First-principles data

[ωB97X-D3(BJ)] gaseous W(OMe), name: methoxotungsten (remark: a ground state's spin is unsure): Hirshfeld charge of the tungsten atom = 0.09 e, Hirshfeld charge on the methoxy ligand = -0.09 e, unpaired spin population on tungsten from Hirshfeld analysis = 2.93, Hirshfeld spin population of the methoxide ligand = 0.07
[ωB97X-D3(BJ)] gaseous WO(NH2)2⁺, doublet, cation of: diamidooxotungsten: Hirshfeld charge of the tungsten atom = 0.96 e, Hirshfeld charge of the oxygen atom = -0.22 e, Hirshfeld charge per amido ligand = 0.13 e, unpaired spin population on tungsten from Hirshfeld analysis = 1.03, unpaired spin population on oxygen from Hirshfeld analysis = -0.01, ρ_spin(Hirshfeld) per NH₂ ligand = -0.01
[ωB97X-D3(BJ)] gaseous WHCl5⁺, doublet, rearranged, cation of: pentachlorohydridotungsten: Hirshfeld charge of the tungsten atom = 0.56 e, Hirshfeld charge of the hydrogen atom = 0.18 e, least positive Hirshfeld partial charge among the chlorine atoms = 0.01 e, most positive Hirshfeld charge on a single Cl atom = 0.10 e, unpaired spin population on tungsten from Hirshfeld analysis = 0.73, unpaired spin population on hydrogen from Hirshfeld analysis = 0.00
[ωB97X-D3(BJ)] gaseous WCp2H⁻, singlet, anion of: bis(cyclopentadienyl)hydridotungsten: Hirshfeld charge of the tungsten atom = 0.07 e, net charge on each Cp ligand from Hirshfeld population analysis = -0.47 e, Hirshfeld partial charge on the terminal hydrogen bound to the central tungsten = -0.13 e
[ωB97X-D3(BJ)] gaseous WMe⁺, quintet, cation of: methyltungsten: Hirshfeld charge of the tungsten atom = 0.88 e, Hirshfeld charge on the CH₃ ligand = 0.12 e, unpaired spin population on tungsten from Hirshfeld analysis = 3.90, Hirshfeld spin population of the methyl group = 0.10
[ωB97X-D3(BJ)] gaseous WSF2⁻, doublet, anion of: difluorosulfidotungsten: Hirshfeld charge of the tungsten atom = 0.06 e, Hirshfeld charge of the sulfur atom = -0.48 e, q_Hirshfeld per F atom = -0.29 e, unpaired spin population on tungsten from Hirshfeld analysis = 0.93, unpaired spin population on sulfur from Hirshfeld analysis = -0.03, Hirshfeld spin density on each fluorine atom = 0.05
[ωB97X-D3(BJ)] gaseous WS2⁺, doublet, cation of: tungsten disulfide: Hirshfeld charge of the tungsten atom = 0.83 e, q_Hirshfeld per S atom = 0.09 e, unpaired spin population on tungsten from Hirshfeld analysis = 1.18, Hirshfeld spin density on each sulfur atom = -0.09
[ωB97X-D3(BJ)] gaseous W(CO)4(PH3)⁺, doublet, cation of: tetracarbonyl(phosphine)tungsten: Hirshfeld charge of the tungsten atom = 0.26 e, min. signed Hirshfeld charge on one CO ligand = 0.07 e, most positive Hirshfeld charge on a single CO ligand = 0.13 e, net charge on coordinated phosphine from Hirshfeld population analysis = 0.37 e, unpaired spin population on tungsten from Hirshfeld analysis = 0.68, minimum Hirshfeld spin population on a single CO ligand = 0.01
[ωB97X-D3(BJ)] gaseous WOS⁻, quartet, anion of: oxosulfidotungsten: Hirshfeld charge of the tungsten atom = 0.06 e, Hirshfeld charge of the oxygen atom = -0.47 e, Hirshfeld charge of the sulfur atom = -0.59 e, unpaired spin population on tungsten from Hirshfeld analysis = 2.94, unpaired spin population on oxygen from Hirshfeld analysis = 0.01, unpaired spin population on sulfur from Hirshfeld analysis = 0.05
[ωB97X-D3(BJ)] gaseous W(CO)4(CNMe)⁺, doublet, cation of: tetracarbonyl(methyl isocyanide)tungsten: Hirshfeld charge of the tungsten atom = 0.31 e, min. signed Hirshfeld charge on one CO ligand = 0.07 e, most positive Hirshfeld charge on a single CO ligand = 0.13 e, Hirshfeld charge on the methyl isocyanide ligand = 0.35 e, unpaired spin population on tungsten from Hirshfeld analysis = 0.66, minimum Hirshfeld spin population on a single CO ligand = 0.00
[ωB97X-D3(BJ)] gaseous WCl2, name: tungsten dichloride (remark: a ground state's spin is unsure): Hirshfeld charge of the tungsten atom = 0.38 e, q_Hirshfeld per Cl atom = -0.19 e, unpaired spin population on tungsten from Hirshfeld analysis = 3.74, Hirshfeld spin density on each chlorine atom = 0.13
[ωB97X-D3(BJ)] gaseous W(iPr)F5, name: pentafluoro(isopropyl)tungsten: Hirshfeld charge of the tungsten atom = 0.91 e, isopropyl Hirshfeld charge = 0.02 e, least positive Hirshfeld partial charge among the fluorine atoms = -0.19 e, most positive Hirshfeld charge on a single F atom = -0.18 e
[ωB97X-D3(BJ)] gaseous WHF2, name: difluorohydridotungsten (remark: a ground state's spin is unsure): Hirshfeld charge of the tungsten atom = 0.57 e, Hirshfeld charge of the hydrogen atom = -0.11 e, q_Hirshfeld per F atom = -0.23 e, unpaired spin population on tungsten from Hirshfeld analysis = 2.80, unpaired spin population on hydrogen from Hirshfeld analysis = 0.02, Hirshfeld spin density on each fluorine atom = 0.09
[ωB97X-D3(BJ)] gaseous W(OH)3⁺, singlet, cation of: trihydroxotungsten: Hirshfeld charge of the tungsten atom = 0.83 e, Hirshfeld (stockholder) charge on each hydroxo group = 0.06 e
[ωB97X-D3(BJ)] gaseous WSCl2⁻, doublet, anion of: dichlorosulfidotungsten (remark: a ground state's spin is unsure): Hirshfeld charge of the tungsten atom = -0.02 e, Hirshfeld charge of the sulfur atom = -0.41 e, q_Hirshfeld per Cl atom = -0.28 e, unpaired spin population on tungsten from Hirshfeld analysis = 0.90, unpaired spin population on sulfur from Hirshfeld analysis = -0.03, Hirshfeld spin density on each chlorine atom = 0.07
[ωB97X-D3(BJ)] gaseous WBr, name: tungsten monobromide: Hirshfeld charge of the tungsten atom = 0.21 e, Hirshfeld charge of the bromine atom = -0.21 e, unpaired spin population on tungsten from Hirshfeld analysis = 4.83, unpaired spin population on bromine from Hirshfeld analysis = 0.17